Computed values

When LaFeNi2 in R-3m is calculated with r2SCAN, the 5d orbital population per La atom (occupied states) is 2.3, the occupied La 5d band center relative to the Fermi level is -2.28 eV, the 4f orbital population per La atom (occupied states) is 0.2, the occupied La 4f band center relative to the Fermi level is -1.75 eV, the 3d orbital population per Fe atom (occupied states) is 6.6 and the occupied Fe 3d band center relative to the Fermi level is -2.93 eV.

When Ca2Co2GaC in Immm is calculated with r2SCAN, the 2p orbital population per C atom (occupied states) is 3.7 and the occupied C 2p band center relative to the Fermi level is -3.12 eV.